formula	space group	case	functional	remark	specific surface energy [J m⁻²]
Sc6FeZn5	Immm	(001) surface, 20.6 Å film	HSE06	doubtful: it includes the strain energy of another functional's geometry	1.42
BaHfS3	Pnma	(001) surface, 6.9 Å film	r2SCAN	doubtful: it includes the strain energy of another functional's geometry	0.58
CuS2Y(001)	P212121	thickness t = 6.2 Å	LDA	doubtful: it includes the strain energy of another functional's geometry	0.78
ordered In0.6Ga0.4P(100)	Imm2	thickness t = 8.0 Å	PET-MAD-S 1.6 (machine-learned potential)	-	0.73
PRbS3(110)	Immm	thickness t = 10.7 Å	r²SCAN+D3(BJ)	-	0.17
Ag2S2SeSn(100)	Cmc21	thickness t = 6.1 Å	r2SCAN	-	0.20
Sr2CoPtO6	I4/m	(100) surface, 5.2 Å film	r2SCAN	doubtful	0.87
HfMg3Sc4(110)	P4/mmm	thickness t = 9.1 Å	PBEsol	-	1.23